First-principles data

| Compound | Symmetry | Functional | Remark | Energy of mixing from LaBiAl2O6 and ScBiAl2O6 in the P42/mcm structure [meV/atom] |
|---|---|---|---|---|
| tetragonal LaScBi2Al4O12 | P-42m, No. 111 | LDA | doubtful: it includes the strain energy of another functional's geometry | -1.535 |